Simulation summary

With PBE0-D3(BJ)//ωB97X-D3(BJ), we obtain for the gas-phase dissociative electron attachment e⁻ + TaCl4(StBu) → TaCl3(StBu)⁻ + Cl (remark: not checked against measurements) a thermochemical threshold E<sub>th</sub>(0 K) of 1.99 eV.
With RPBE//rev-vdW-DF2, we obtain for the elementary step CHNH* + * → CH* + NH* on Ru(0001) (remark: not checked against measurements) a reaction energy at infinite separation of the adsorbed species of -0.88 eV.